{"compound": "Zn2SnO4 (P4122) with Ga/(Ga+Zn) = 3.12% (7.7×10²⁰ cm⁻³)", "system": "periodic supercell, dopant charge state q = 0, site next to 6 O, undoped r2SCAN cell parameters, site point group 2, SOC not included", "method": "LAK on r2SCAN geometries", "remark": "the same calculation in HSE06 missed its lab check; another form is close in energy, and other methods may prefer it", "theoretical change in the band gap (undoped host with as many electrons in jellium) [eV]": -0.004, "rise of the absorption edge (undoped host with as many electrons in jellium) [eV]": 0.940, "optical effective mass (undoped host with as many electrons in jellium) [m_e]": 0.399, "unscreened plasma energy (undoped host with as many electrons in jellium) [eV]": 1.63}
{"compound": "amorphous Ga-Zn-O with Ga:Zn = 2:1", "system": "Ga atom (bonded to 4 O; 3.04 Å from the defect) at interstitial H (charge -1; as H on metal; nearest metals Ga at 1.6 Å, Zn at 1.9 Å, Ga at 3.0 Å, Ga at 3.3 Å and Ga at 3.6 Å)", "method": "LAK on r2SCAN geometries", "remark": "such values missed their lab check; a learned potential made the glass; usually not the lowest form at this charge; includes a lasting rearrangement of the glass", "quadrupole coupling C_Q of ⁷¹Ga [MHz]": -12.6}